{"compound": "ordered CdSn2Se2.5Te0.5", "space_group": "P3m1", "method": "PET-OMAD-S (machine-learned potential)", "C44 [GPa]": 26.01, "Poisson's ratio (Voigt–Reuss–Hill average)": 0.333, "v_L (polycrystal) [km/s]": 3.521, "polycrystalline transverse sound velocity [km/s]": 1.761, "Debye temperature derived from elastic moduli [K]": 199.3}